When ZrVC2 (P63/mmc) is calculated with PBEsol, the average DOS within approximately ±0.2 eV of the Fermi level is 0.458 states/eV per atom, the GH is 153.9 GPa, the Young's modulus E in the Hill approximation is 385.4 GPa, the single-crystal elastic constant C11 is 414.8 GPa, the single-crystal elastic constant C12 is 161.1 GPa and the single-crystal elastic constant C13 is 182.5 GPa.
We ran N12 on tetragonal ZnZr₂Mg₂ (I4/mmm, tetragonal) and found that its average volume per atom is 20.0 Å^3/atom.
When orthorhombic CoIrRuW (Pmmm, orthorhombic) is calculated with HSE06, the average DOS within approximately ±0.2 eV of the Fermi level is 0.294 states/eV per atom, the ⟨vF⟩ is 6.464 10⁵ m/s, the GH is 218.3 GPa, the Young's modulus E in the Hill approximation is 542.7 GPa, the νH is 0.243 and the longitudinal sound speed in the polycrystalline material is 6.168 km/s.
We ran MACE-MPA-0 (machine-learned potential) on rock-salt InN (Fm3̄m, cubic) (shear strain of +4.5% between the [110] and [001] directions) and found that its energy difference ΔE with respect to the unstrained lattice is 8.712 meV atom⁻¹ and its shear stress τ is 4.806 GPa.
When tetragonal Sc₂Sb (P4/nmm, tetragonal) is calculated with HSE06, the average DOS within approximately ±0.2 eV of the Fermi level is 0.695 states/eV per atom.
When hexagonal In₂Pt₄YCa (P6̄m2, hexagonal) is calculated with r2SCAN+SOC, the average volume per atom is 20.2 Å^3/atom.
When tetragonal PtPd₅ (P4/mmm, tetragonal) is calculated with EAM (force field), the incompressibility is 216 GPa.
When MoAs2 (C2/m) (at 20 GPa) is calculated with PET-OMAD-S (machine-learned potential) (remark: without LO-TO splitting), the top zone-centre optical mode is 367 cm-1.